Simulation summary

Calculations on Tm2N (space group R-3m) with DFT-r2SCAN yield a formation energy of -1.33 eV/atom.
Calculations on Sr<sub>4</sub>Ca<sub>3</sub>CdCo<sub>4</sub>(PO<sub>4</sub>)<sub>8</sub> (space group P1) with r²SCAN+U yield a formation energy of -2.74 eV/atom.
Calculations on Li<sub>5</sub>Fe<sub>3</sub>Ti<sub>2</sub>O<sub>10</sub> (space group P1) with r²SCAN+U yield a formation energy of -2.38 eV/atom.
With DFT-r2SCAN, we obtain for ThMn<sub>4</sub>Al<sub>8</sub> (space group I4/mmm) a formation energy of -0.35 eV/atom.
With DFT-r2SCAN, we obtain for Sc6Ga2N (space group Fm-3m) a formation energy of -0.83 eV/atom.
With DFT-r2SCAN, we obtain for Ca<sub>9</sub>Ge<sub>5</sub> (space group P6<sub>3</sub>/m) a formation energy of -0.68 eV/atom.
Calculations on 1T-zirconium disulphide with r²SCAN+D4 yield a formation energy of -1.80 eV/atom. Measurements on it find a formation enthalpy of -569 kJ/mol (trigonal).
Calculations on NaCuHf2Se5 (space group Cmcm) with r²SCAN+rVV10 yield a formation energy of -1.33 eV/atom.
Calculations on Zr4GeC2 (space group Cmcm) with DFT-r2SCAN yield a formation energy of -0.91 eV/atom.
Calculations on Mn2Pt5Ge (space group Pbam) with DFT-r2SCAN yield a formation energy of -0.58 eV/atom.
With DFT-r2SCAN, we obtain for L12 FeNi<sub>3</sub> a formation energy of -0.13 eV/atom.
With r²SCAN+rVV10, we obtain for ScHf<sub>6</sub>N (space group C2/c) a formation energy of -0.53 eV/atom.